{"formula": "amorphous SiO2 with 4.1 Si-CH3 per nm²", "case": "C atom (in a molecule with no bond to the surface; bonded to H and 2 N) of intact adsorbed imidazole, coverage 0.69 per nm²", "xc": "PBEsol ΔSCF on r2SCAN+rVV10 geometries", "remark": "its lab check passed, but had no case like this; one small patch, and a learned potential made the glass", "C 1s BE (vs. E_vac of the adsorbate-free surface, one-point calibration to experiment) [eV]": 290.50}
{"formula": "Ru(0001)-(2×2) with 0.25 ML of O in hcp sites", "case": "C atom (in C10H9Ru; bonded to 2 C and Ru, and to 3 Ru of the surface) of the adsorbed product of the step RuCp2 → C10H9Ru* + H* (RuCp2 dissociates at a C-H bond of a ring), θ = 0.99 nm⁻²", "xc": "RPBE ΔSCF on r2SCAN+rVV10 geometries", "remark": "its lab check passed, but had no case like this; the product may have lower forms", "BE(C 1s) relative to the Fermi edge with single-line experimental calibration [eV]": 284.41}
{"formula": "bare monoclinic-phase HfO₂ (001) substrate", "case": "C atom (in C5H7O2; bonded to 3 H and C; one of 2 alike) of reacted acetylacetone (enol) (split into C5H7O2 (on Hf) and H (on O)), θ = 0.95 nm⁻²", "xc": "PBEsol ΔSCF on r2SCAN+rVV10 geometries", "remark": "its lab check passed, but had no case like this; the surface is metastable, as it has a lower form; other products may be lower", "C 1s BE (vs. E_vac of the adsorbate-free surface, one-point calibration to experiment) [eV]": 290.91}